compound  space group  case  functional  remark  substitution energy E_sub [eV]
LiLuPdGe  F-43m  Ca replacing Lu (CaLu), 1 in 8  HSE  -  0.74
Ge2N2O  Cmc21  Br replacing N (BrN), 1 in 16  PET-MAD-S 1.6 (machine-learned potential)  -  4.19
Zn2SiF8  C2/m  Cl substituting for F (2-fold site), 1 in 24  GGA-PBEsol  -  2.45
Mo3Al8  C2/m  W replacing Mo (WMo) (11-fold site), 1 in 9  GGA-PBEsol  -  0.58
La2Pt4AlSi3  C222  In replacing Si (InSi) (4-fold site), 1 in 9  GGA-PBEsol  -  0.93
Sr3Cu2Ga7  C2/m  Mn replacing Cu (MnCu), 1 in 6  PET-OMat-S (machine-learned potential)  -  0.48
BeHg3Te4  I-42m  Cd replacing Hg (CdHg) (site 2 of 2), 1 in 12  PET-OMat-S (machine-learned potential)  -  -0.60
CaMgGe  Pnma  As substituting for Ge, 1 in 8  DFT-LDA  doubtful: it includes the strain energy of another functional's geometry  -0.72
D022 NbPd3  -  Hf replacing Pd (HfPd) (site 1 of 2), 1 in 27  HSE  -  0.76
NiAs-type ScTe  P63/mmc  Sb substituting for Sc, 1 in 18  GGA-PBEsol  doubtful  3.63
La3ScZn4  P4/mmm  Zr substituting for Sc, 1 in 4  GGA-PBEsol  -  0.28
Ge3Si11C2  P1  N replacing C (NC) (next to 4 Si), 1 in 4  r²SCAN  -  -0.96
NiCr2TiO6  R3  Bi replacing Ti (BiTi), 1 in 4  TM  doubtful: it includes the strain energy of another functional's geometry  6.62
BaAg4As2  P42/mnm  Se substituting for As, 1 in 8  HSE  -  -0.81
Cd3Zn3S4Te2  P3m1  Sb replacing Te (SbTe) (site 2 of 2), 1 in 8  GGA-PBEsol  -  1.33
Sc2MoAl3  R-3m  Hf replacing Sc (HfSc), 1 in 16  rev-vdW-DF2  doubtful: it includes the strain energy of another functional's geometry  0.07
K3ScTa2O9  P-3m1  W replacing Ta (WTa), 1 in 6  vdW-DF3-opt2  doubtful: it includes the strain energy of another functional's geometry  0.29
Nb5Si4  P63/mcm  Pb replacing Si (PbSi) (8-fold site), 1 in 16  rev-vdW-DF2  doubtful: it includes the strain energy of another functional's geometry  3.97
Zn2SiO4  I-42d  C substituting for Zn, 1 in 8  BEEF-vdW  doubtful: it includes the strain energy of another functional's geometry  6.57
In3N2P  P1  Si replacing N (SiN) (site 2 of 4), 1 in 16  MACE-MPA-0 (machine-learned potential)  -  1.13
HfSbS4  -  P replacing S (PS) (next to 2 Hf and 1 Sb) in a sheet, 1 in 24  r²SCAN  -  2.23
YCu2BiO2Se2  P4mm  Br substituting for Se (site 1 of 2), 1 in 8  MACE-MPA-0+D3(BJ) (machine-learned potential)  doubtful: the cell, or its vacuum, may be too small for this result  -0.38
MgTiNi4  F-43m  Cu replacing Ni (CuNi), 1 in 16  r2SCAN+rVV10  -  0.41
Y4Zn3Al  Pmmm  Ca replacing Y (CaY) (next to 2 Al and 6 Zn), 1 in 16  GGA-PBEsol  -  0.35